Simulation summary

Q: What does optB88-vdW give for SrPbCu2O2Te2 (space group P3m1)?
A: The density of states N(E) averaged over approximately E_F ± 0.2 eV is 0.544 states/eV per atom.

Task: estimate the HSE06 result for IrZnIn2 (space group P63/mmc).
Answer: density of states N(E) averaged over approximately E_F ± 0.2 eV 0.188 states/eV per atom

Q: What does SCAN give for 1T-vanadium(IV) selenide (space group P-3m1)?
A: The density of states N(E) averaged over approximately E_F ± 0.2 eV is 0.502 states/eV per atom, the average Fermi velocity is 1.847 10⁵ m/s, the electron spin polarization in an energy window around E_F is 84.09 % and the largest local magnetic moment (spin contribution) is 1.350 Bohr magnetons.

Q: What does r²SCAN give for CaRhGa3 (space group I4mm)?
A: The density of states N(E) averaged over approximately E_F ± 0.2 eV is 0.479 states/eV per atom, the free-carrier plasma energy averaged over all directions is 5.765 eV, the free-carrier plasma energy in the ab plane is 5.955 eV, the free-carrier plasma energy in the c direction is 5.367 eV, the product of resistivity and electron mean free path, averaged over directions is 10.76 10⁻¹⁶ Ω m² and the basal-plane resistivity scaling figure of merit (ρ_0λ) is 10.19 10⁻¹⁶ Ω m².

Task: estimate the MS0 result for RuIr2 (space group I4/mmm).
Answer: density of states N(E) averaged over approximately E_F ± 0.2 eV 0.763 states/eV per atom and average Fermi velocity 6.978 10⁵ m/s

Task: estimate the r²SCAN result for Ta3Ti2CN4 (space group P3m1).
Answer: density of states N(E) averaged over approximately E_F ± 0.2 eV 0.307 states/eV per atom, electron spin polarization in an energy window around E_F 8.10 % and largest local magnetic moment (spin contribution) 0.579 Bohr magnetons

Task: estimate the PBEsol+SOC result for Ag2CuMg (space group Pmm2).
Answer: density of states N(E) averaged over approximately E_F ± 0.2 eV 0.282 states/eV per atom and average Fermi velocity 10.37 10⁵ m/s

Q: What does r²SCAN+SOC give for Y2ScAg (space group P4mm)?
A: The density of states N(E) averaged over approximately E_F ± 0.2 eV is 1.478 states/eV per atom and the average Fermi velocity is 2.301 10⁵ m/s.

Q: What does r²SCAN+SOC give for RbNaCdF6 (space group P312) (remark: doubtful: a missing or small moment may come from starting with too little spin, or none)?
A: The density of states N(E) averaged over approximately E_F ± 0.2 eV is 1.218 states/eV per atom.

Task: estimate the SCAN result for FeMn3Al4 (space group P4/mmm).
Answer: density of states N(E) averaged over approximately E_F ± 0.2 eV 0.600 states/eV per atom, electron spin polarization in an energy window around E_F -24.58 % and largest local magnetic moment (spin contribution) 2.893 Bohr magnetons

Task: estimate the HSE06 result for niobium(IV) selenide (space group P63/mmc) (lattice parameters set to CuSe2 values).
Answer: density of states N(E) averaged over approximately E_F ± 0.2 eV 0.737 states/eV per atom

Q: What does AM05 give for MoPt3 (space group I4/mmm)?
A: The density of states N(E) averaged over approximately E_F ± 0.2 eV is 0.763 states/eV per atom and the average Fermi velocity is 4.330 10⁵ m/s.

Task: estimate the HSE06 result for Rh3Pd (space group I4/mmm).
Answer: density of states N(E) averaged over approximately E_F ± 0.2 eV 1.086 states/eV per atom and average Fermi velocity 4.156 10⁵ m/s

Task: estimate the AM05 result for W7Cu (space group C2/m).
Answer: density of states N(E) averaged over approximately E_F ± 0.2 eV 0.495 states/eV per atom

Q: What does r²SCAN give for Ti3TeSe5 (space group P31m)?
A: The density of states N(E) averaged over approximately E_F ± 0.2 eV is 0.283 states/eV per atom.

Task: estimate the LDA (VWN) result for YTiNb2Ge2 (space group P4mm).
Answer: density of states N(E) averaged over approximately E_F ± 0.2 eV 0.861 states/eV per atom

Task: estimate the r²SCAN+rVV10 result for hafnium(IV) telluride (space group P63mc) (biaxial ε_∥ = -2%, (0001) plane).
Answer: density of states N(E) averaged over approximately E_F ± 0.2 eV 0.255 states/eV per atom, E(ε) − E(0) 7.798 meV/atom and avg. in-plane stress (+ = tension) -2.031 GPa

Q: What does LDA (VWN) give for Co4Zn (space group I4/m)?
A: The density of states N(E) averaged over approximately E_F ± 0.2 eV is 1.258 states/eV per atom, the electron spin polarization in an energy window around E_F is -67.70 % and the largest local magnetic moment (spin contribution) is 1.521 Bohr magnetons.

Task: estimate the PBEsol result for IrPt4Al5 (space group P4/m) (remark: doubtful).
Answer: density of states N(E) averaged over approximately E_F ± 0.2 eV 0.311 states/eV per atom

Q: What does r²SCAN give for Sb2CrO2S3 (space group I4/mmm)?
A: The density of states N(E) averaged over approximately E_F ± 0.2 eV is 0.441 states/eV per atom, the electron spin polarization in an energy window around E_F is 17.12 % and the largest local magnetic moment (spin contribution) is 2.936 Bohr magnetons.

Q: What does r²SCAN give for TiPtGe (space group P63mc)?
A: The density of states N(E) averaged over approximately E_F ± 0.2 eV is 0.305 states/eV per atom, the free-carrier plasma energy in the ab plane is 1.915 eV, the product of resistivity and electron mean free path, averaged over directions is 50.62 10⁻¹⁶ Ω m², the basal-plane resistivity scaling figure of merit (ρ_0λ) is 50.40 10⁻¹⁶ Ω m² and the product of resistivity and electron mean free path along the c direction is 51.05 10⁻¹⁶ Ω m².

When TiN (Fm-3m) is measured, the plasma energy is 7 eV.
Task: estimate the PBEsol result for titanium(III) nitride (space group P63/mmc) (starting from the P63/mmc structure).
Answer: density of states N(E) averaged over approximately E_F ± 0.2 eV 0.489 states/eV per atom, average Fermi velocity 4.850 10⁵ m/s, free-carrier plasma energy averaged over all directions 5.637 eV, free-carrier plasma energy in the ab plane 5.253 eV, free-carrier plasma energy in the c direction 6.338 eV and product of resistivity and electron mean free path, averaged over directions 8.487 10⁻¹⁶ Ω m²

Q: What does r²SCAN+SOC give for CaLa2Hg3 (space group P4/mmm)?
A: The density of states N(E) averaged over approximately E_F ± 0.2 eV is 0.917 states/eV per atom.

Task: estimate the LDA+SOC result for ZrZnGa2 (space group P4/mmm) (under 1.5 GPa).
Answer: density of states N(E) averaged over approximately E_F ± 0.2 eV 0.249 states/eV per atom and average Fermi velocity 8.855 10⁵ m/s